DFT results

According to r2SCAN molecular dynamics, the recoil ejection of HfF from the surface of hydroxylated monoclinic HfO2(-111), with 2.3 terminal OH and 2.3 bridging OH per nm², then modified (OH replaced by F: 4.6 per nm²) (kick along the outward normal to the group HfF as a whole with ligands that it shared with its neighbours, which has 5 Hf-O, 1 Hf-F and 1 F-Hf bonds to the surface and whose Hf lies 1.19 Å below the highest atom, 1.31 nm² cell at 0 K, one trajectory after a recoil of 19.54 eV, the departing fragment being the kicked atoms with any ligands that hung on them, less any that have broken away) (remark: may be off, as the trajectory didn't conserve energy well) has a Δz of the departing fragment at 13.5 fs of 0.58 Å, a Δz of the departing fragment at 24.76 fs of 1.01 Å, a Δz of the departing fragment at 39.91 fs of 1.53 Å, a Δz of the departing fragment at 57.35 fs of 2.04 Å, a Δz of the departing fragment at 78.63 fs of 2.52 Å and a Δz of the departing fragment at 112.2 fs of 3.02 Å.